First-principles data

[HSE] 4H-SiC (space group P63mc), interstitial C next to interstitial C, net spin 0 μB at charge +2 and 1 μB at charge +1: mass-weighted displacement ΔQ between charge states +2 and +1 = 0.79 amu^½ Å, maximum atomic displacement between charge states +2 and +1 = 0.10 angstrom
[DD-r2SCAN] monoclinic zirconia (space group No. 14), C at an interstitial site (Cᵢ), total magnetic moment 1 μB for q = -3 and 0 μB for q = -4, metastable configuration at q = -4 (remark: one charge is never the lowest (negative U); the same atoms are lower as another defect): mass-weighted displacement ΔQ between charge states -3 and -4 = 5.73 amu^½ Å, maximum atomic displacement between charge states -3 and -4 = 0.46 angstrom
[HSE] β-silicon nitride (space group No. 176), Mg-Si pair (Mg_Si–Si_N), N sublattice position coordinated by 3 Si atoms, mean separation 1.73 Å, total spin magnetization 0 μB (charge state +1), 1 μB (charge state 0): mass-weighted displacement ΔQ between charge states +1 and 0 = 2.23 amu^½ Å, maximum atomic displacement between charge states +1 and 0 = 0.28 angstrom
[HISS] α-quartz SiO2 (space group P3221), C on O's site next to interstitial K, net spin 0 μB at charge +3 and 1 μB at charge +2 (remark: it has rearranged away from the named sites; the same atoms are lower as another defect; the pair isn't bound at some charges; an unsure charge correction): mass-weighted displacement ΔQ between charge states +3 and +2 = 9.17 amu^½ Å, maximum atomic displacement between charge states +3 and +2 = 0.72 angstrom
[HISS] wurtzite gallium nitride (space group No. 186), O-H pair (O_N–Hᵢ), total magnetic moment 0 μB for q = +2 and 1 μB for q = +1, metastable configuration at q = +2 (remark: one charge is never the lowest (negative U); the pair isn't bound at some charges): mass-weighted displacement ΔQ between charge states +2 and +1 = 4.03 amu^½ Å, maximum atomic displacement between charge states +2 and +1 = 0.42 angstrom
[HSE] silicon-I, N-O pair (Nᵢ–Oᵢ), N↑ − N↓ equivalent to 1 μB at q = 0 and 0 μB at q = -1 (remark: one charge is never the lowest (negative U)): mass-weighted displacement ΔQ between charge states 0 and -1 = 2.35 amu^½ Å, maximum atomic displacement between charge states 0 and -1 = 0.30 angstrom
[HSE] H interstitial defect in the vicinity of the orthorhombic Hf₀.₅Zr₀.₅O₂(100)/a-SiO₂ interface, 6.2 Å on the Hf₀.₅Zr₀.₅O₂ (orthorhombic) side of interface 2, bonded to 1 oxygen at charge +1 but to 1 hafnium and 1 zirconium at charge -1 (remark: one site in one model; its depth differs with its charge; this method missed its lab check; includes rebonding): mass-weighted displacement ΔQ between charge states +1 and -1 = 7.4 amu^½ Å
[HSE] HfO2 (space group Pca21), Al on Hf's site, net spin 2 μB at charge +1 and 1 μB at charge 0 (remark: the same atoms are lower as another defect): mass-weighted displacement ΔQ between charge states +1 and 0 = 3.10 amu^½ Å, maximum atomic displacement between charge states +1 and 0 = 0.16 angstrom
[r²SCAN] zinc-blende SiGe, Ir incorporated on the Si sublattice (Ir_Si), ordered alloy, total magnetic moment 0 μB for q = +1 and 1 μB for q = 0: mass-weighted displacement ΔQ between charge states +1 and 0 = 2.11 amu^½ Å, maximum atomic displacement between charge states +1 and 0 = 0.08 angstrom
[HSE] O_i point defect near the interface of a-HfO₂ on a-InGaZn₄O₇, within the a-InGaZn₄O₇ film, 5.1 Å away from interface no. 2, (2 Ga, 2 Zn)-coordinated at net charge 0, (2 Ga, 2 Zn)-coordinated at net charge -2 (remark: one site in one model; the glass itself may hold the carrier; the defect moves or rebonds away from this site; this method missed its lab check; includes rebonding): mass-weighted displacement ΔQ between charge states 0 and -2 = 12.8 amu^½ Å
[HISS] C (space group Fd-3m), As on C's site next to interstitial H, net spin 1 μB at charge +1 and 0 μB at charge 0, in a metastable form at charge 0 (remark: the pair isn't bound at some charges): mass-weighted displacement ΔQ between charge states +1 and 0 = 0.54 amu^½ Å, maximum atomic displacement between charge states +1 and 0 = 0.18 angstrom
[HISS] IGZO (space group No. 10), W-O pair (W_In–Oᵢ), cation-ordered structure, In site coordinated by 6 O, average distance 2.19 Å, total magnetic moment 0 μB for q = +3 and 1 μB for q = +2, metastable configuration for q = +2 (remark: one charge is never the lowest (negative U)): mass-weighted displacement ΔQ between charge states +3 and +2 = 3.07 amu^½ Å, maximum atomic displacement between charge states +3 and +2 = 0.17 angstrom
[HISS] monoclinic gallium oxide, Rh incorporated on the Ga sublattice (Rh_Ga), Ga sublattice position coordinated by 6 O atoms, mean separation 2.00 Å, total spin magnetization 2 μB (charge state +2), 1 μB (charge state +1): mass-weighted displacement ΔQ between charge states +2 and +1 = 1.60 amu^½ Å, maximum atomic displacement between charge states +2 and +1 = 0.09 angstrom
[DD-r2SCAN] zinc-blende indium phosphide (space group No. 216), Os incorporated on the In sublattice (Os_In), N↑ − N↓ equivalent to 0 μB at q = +1 and 1 μB at q = 0: mass-weighted displacement ΔQ between charge states +1 and 0 = 2.36 amu^½ Å, maximum atomic displacement between charge states +1 and 0 = 0.11 angstrom
[r²SCAN] α-Al2O3 (space group R-3c), C on O's site, net spin 0 μB at charge +2 and 1 μB at charge +1 (remark: it has rearranged away from the named sites; one charge is never the lowest (negative U)): mass-weighted displacement ΔQ between charge states +2 and +1 = 3.34 amu^½ Å, maximum atomic displacement between charge states +2 and +1 = 0.55 angstrom
[HSE] 2H-aluminum nitride, Ca-vacancy pair (Ca_Al–V_Al), total magnetic moment 2 μB for q = -2 and 1 μB for q = -3, metastable configuration at q = -2 (remark: the pair isn't bound at some charges): mass-weighted displacement ΔQ between charge states -2 and -3 = 1.28 amu^½ Å, maximum atomic displacement between charge states -2 and -3 = 0.11 angstrom
[HSE] substitutional zinc (Zn_Al) near the interface in an amorphous Al₂O₃-on-InGaZn₄O₇ stack, both layers amorphous, interface 2, depth 1.9 Å into a-Al₂O₃, 5 oxygen neighbors (remark: one site in one model; the glass itself may hold the carrier; involves a charge at which the stack's own anions bond to each other; not converged with the cell's size; this method missed its lab check; includes rebonding): mass-weighted displacement ΔQ between charge states +1 and -1 = 20.8 amu^½ Å
[HSE] rutile titanium dioxide (space group No. 136), Tc incorporated on the Ti sublattice (Tc_Ti), N↑ − N↓ equivalent to 1 μB at q = +2 and 2 μB at q = +1 (remark: depends on the cell's size): mass-weighted displacement ΔQ between charge states +2 and +1 = 2.21 amu^½ Å, maximum atomic displacement between charge states +2 and +1 = 0.11 angstrom
[HISS] zinc-blende aluminum arsenide, H at an interstitial site (Hᵢ), N↑ − N↓ equivalent to 1 μB at q = 0 and 0 μB at q = -1 (remark: one charge is never the lowest (negative U)): mass-weighted displacement ΔQ between charge states 0 and -1 = 3.88 amu^½ Å, maximum atomic displacement between charge states 0 and -1 = 0.45 angstrom
[HSE] O vacancy near the amorphous Al₂O₃/β-Ga₂O₃(-201) interface, site 1.1 Å inside β-Ga₂O₃, measured from interface 1, coordinated by 3 Ga (remark: one site in one model; not converged with the cell's size; this method missed its lab check; includes rebonding): mass-weighted displacement ΔQ between charge states +2 and 0 = 15.1 amu^½ Å
[HSE] near-interface V_Si at Al₂O₃/4H-SiC(0001), Si-face 4H-SiC (0001) with Al₂O₃, interface 1, site 0.8 Å inside the 4H-SiC bonded to 3 C atoms and 1 O atoms (remark: one site in one model; the defect moves or rebonds away from this site; not converged with the cell's size; this method missed its lab check; includes rebonding): mass-weighted displacement ΔQ between charge states +2 and -4 = 22.1 amu^½ Å
[r²SCAN] hexagonal boron nitride, vacancy on the B sublattice (V_B), total magnetic moment 1 μB for q = -2 and 0 μB for q = -3, metastable configuration at q = -2 (remark: an unsure charge correction): mass-weighted displacement ΔQ between charge states -2 and -3 = 4.79 amu^½ Å, maximum atomic displacement between charge states -2 and -3 = 0.85 angstrom
[HISS] cubic scandium oxide, vacancy on the O sublattice (V_O), N↑ − N↓ equivalent to 0 μB at q = +2 and 1 μB at q = +1: mass-weighted displacement ΔQ between charge states +2 and +1 = 2.04 amu^½ Å, maximum atomic displacement between charge states +2 and +1 = 0.15 angstrom
[r²SCAN] disilicon dinitride oxide (space group No. 36), F incorporated on the O sublattice (F_O), total magnetic moment 1 μB for q = 0 and 0 μB for q = -1, metastable configuration at q = -1 (remark: one charge is never the lowest (negative U)): mass-weighted displacement ΔQ between charge states 0 and -1 = 2.59 amu^½ Å, maximum atomic displacement between charge states 0 and -1 = 0.40 angstrom
[HSE06+D3(BJ)] near-interfacial O_i defect in the a-HfO₂/single-layer WS₂ heterostructure, 0.1 Å into the monolayer WS2 from interface 1, bonded to 1 S at charge 0, bonded to 1 H + 1 Hf at charge -2 (remark: one site in one model; the defect moves or rebonds away from this site; this method missed its lab check; includes rebonding): mass-weighted displacement ΔQ between charge states 0 and -2 = 9.5 amu^½ Å
[HSE] interstitial O near the interface of Al2O3 on cation-terminated In0.5Ga0.5As(001), 6.0 Å into the In0.5Ga0.5As from interface 2, the lower cation-terminated (001) face of In0.5Ga0.5As against Al2O3, bonded to 1 As + 1 Ga + 1 In at charge +2, bonded to 2 Ga + 2 In at charge -2 (remark: one site in one model; a metastable level; its depth differs with its charge; this method missed its lab check; includes rebonding): mass-weighted displacement ΔQ between charge states +2 and +1 = 25.3 amu^½ Å
[HSE] zinc-blende gallium arsenide, As-vacancy pair (As_Ga–V_Ga), N↑ − N↓ equivalent to 2 μB at q = +1 and 1 μB at q = 0 (remark: the same atoms are lower as another defect; the spin is unsure): mass-weighted displacement ΔQ between charge states +1 and 0 = 3.03 amu^½ Å, maximum atomic displacement between charge states +1 and 0 = 0.13 angstrom